DFT results

the reaction chd* → cyclo[CH2CHCHCHCHCH]* + H* on Ru(10-11) (chd: 1,3-cyclohexadiene) was studied in harmonic transition-state theory on r2SCAN+rVV10//rev-vdW-DF2 (remark: the same calculation in rev-vdW-DF2 missed its lab check on barriers), where its log10 of the backward rate constant in s⁻¹ (300 °C, per site at unit coverages) equals 5.5 and its log10 of the reaction probability per collision from the gas (300 °C) equals 0.0. the surface reaction Al(N(CH3)2)2(ads) + Ta(CH3)3Cl2(ads) → Al(N(CH3)2)2Cl(ads) + Ta(CH3)3Cl(ads) on Al-terminated Al3Ta(110) was studied in harmonic transition-state theory on rev-vdW-DF2 (remark: this method missed its lab check on barriers; the program warned about an electronic state), where its log10 of the backward rate constant in s⁻¹ (300 °C, per site at unit coverages) equals -4.4. Within harmonic transition-state theory on RPBE//rev-vdW-DF2, the reaction Br2* → 2 Br* on Al-terminated γ-TiAl(110) (remark: no saddle, as the path falls straight to the products; a reactant or product has no intact minimum) is found to have a log10 of the backward rate constant in s⁻¹ (300 °C, per site at unit coverages) of 4.4. Within harmonic transition-state theory on rev-vdW-DF2, the reaction HCl* → Cl* + H* on W(110) (remark: this method missed its lab check on barriers; the saddle is mainly another motion than the bond's breaking) is found to have a log10 of the backward rate constant in s⁻¹ (300 °C, per site at unit coverages) of -6.2 and a log10 of the reaction probability per collision from the gas (300 °C) of 0.0. Within harmonic transition-state theory on optB88-vdW//rev-vdW-DF2, the splitting of surface-bound AlH(CH3)2F into adsorbed Al(CH3)2F and one hydrogen adatom on the aluminum-terminated (100) face of RuAl precovered with 13.0 fluorine atoms per square nanometer (1.07 nm² surface supercell) (remark: the same calculation in rev-vdW-DF2 missed its lab check on clean surfaces' barriers; the layer rearranges into a higher form than its reference, and a lower one may exist; an adsorbed state may be short-lived; the surface itself rearranges; no saddle, and the path may rise further) is found to have a log10 of the backward rate constant in s⁻¹ (300 °C, per site at unit coverages) of 13.1. Within harmonic transition-state theory on optB88-vdW//rev-vdW-DF2, the reaction cyclo[C(CH3)(SiCl)CHCHCHCH]* → (MeCp)* + SiCl* on Si-terminated PtSi(011) (axes b < a < c) (remark: the same calculation in rev-vdW-DF2 missed its lab check on barriers; no saddle, as the path falls straight to the products) is found to have a log10 of the backward rate constant in s⁻¹ (300 °C, per site at unit coverages) of 7.7. the reaction C2H2* → 2 CH* on Si-terminated tetragonal MoSi2(112) precovered with 7.3 Si per nm² (1.24 nm² surface supercell) was studied in harmonic transition-state theory on rev-vdW-DF2 (remark: this method missed its lab check on clean surfaces' barriers; the barrier may be too high, as the path starts above the reactants' lowest state; the surface itself rearranges; counts from the reactant's rearranged layer; the top may be too high, as its layer is in a higher form than the reactant's; the search may have missed a lower arrangement of the layer), where its log10 of the backward rate constant in s⁻¹ (300 °C, per site at unit coverages) equals -0.5 and its log10 of the reaction probability per collision from the gas (300 °C) equals 0.0. the dissociation of adsorbed Si2H6 into 2 adsorbed SiH3 on Mo(110) with 2.7 preadsorbed N(CH3)2 per nm² (1.12 nm² surface supercell) was studied in harmonic transition-state theory on rev-vdW-DF2 (remark: this method missed its lab check on clean surfaces' barriers; only an estimate, as no saddle converged; may be too fast, as any rise to the separated fragments isn't counted; a reactant or product has no intact minimum), where its log10 of the backward rate constant in s⁻¹ (300 °C, per site at unit coverages) equals -24.6. the dissociation of SiO* into O* and Si* on Si-terminated C54 TiSi2(111) was studied in harmonic transition-state theory on RPBE//rev-vdW-DF2 (remark: the surface itself rearranges), where its log10 of the backward rate constant in s⁻¹ (300 °C, per site at unit coverages) equals 8.4. Within harmonic transition-state theory on optB88-vdW//rev-vdW-DF2, the reaction Al(CH3)2Cl* → Al(CH3)Cl* + CH3* on Ni(111) (remark: the same calculation in rev-vdW-DF2 missed its lab check on barriers; it probably has a faster way to split) is found to have a log10 of the backward rate constant in s⁻¹ (300 °C, per site at unit coverages) of 8.5 and a log10 of the reaction probability per collision from the gas (300 °C) of 0.0. the reaction Al(acac)(CH3)2* → Al(CH3)2* + acac* on Al-terminated θ-CuAl2(001) (acac: acetylacetonate) was studied in harmonic transition-state theory on RPBE//rev-vdW-DF2 (remark: the surface itself rearranges), where its log10 of the backward rate constant in s⁻¹ (300 °C, per site at unit coverages) equals 8.3. AlHF2(ads) → AlF2(ads) + H(ads) on IrAl(110) with mixed Al/Ir termination was studied in harmonic transition-state theory on rev-vdW-DF2 (remark: this method missed its lab check on barriers), where its log10 of the backward rate constant in s⁻¹ (300 °C, per site at unit coverages) equals 11.5 and its log10 of the reaction probability per collision from the gas (300 °C) equals 0.0. Within harmonic transition-state theory on rev-vdW-DF2, the reaction MoO2Cl2* + Si* → MoO2Cl* + SiCl* on Si-terminated Mo5Si3(110) (remark: this method missed its lab check on barriers) is found to have a log10 of the backward rate constant in s⁻¹ (300 °C, per site at unit coverages) of 3.0. Within harmonic transition-state theory on rev-vdW-DF2, the reaction HI* + O* → OH* + I* on Ni/Si-terminated NiSi(010) (axes b < a < c) (remark: this method missed its lab check on barriers) is found to have a log10 of the backward rate constant in s⁻¹ (300 °C, per site at unit coverages) of 2.9. Within harmonic transition-state theory on RPBE//rev-vdW-DF2, the reaction MoCp(NH)* + H* → Mo(NH)* + CpH* on Mo/N-terminated β-Mo2N(001) (remark: the program warned about an electronic state; the saddle is only one stage's, and another may be higher; the barrier may be too low, as DFT didn't follow the whole path; DFT didn't follow the whole path; the saddle is mainly another motion than the bond's breaking) is found to have a log10 of the backward rate constant in s⁻¹ (300 °C, per site at unit coverages) of 3.7. Within harmonic transition-state theory on rev-vdW-DF2, the reaction SiH2SiH2* → 2 SiH2* on Co/Si-terminated CoSi(100) precovered with 12.8 Si per nm² (1.17 nm² surface supercell) (remark: this method missed its lab check on clean surfaces' barriers) is found to have a log10 of the backward rate constant in s⁻¹ (300 °C, per site at unit coverages) of 4.7.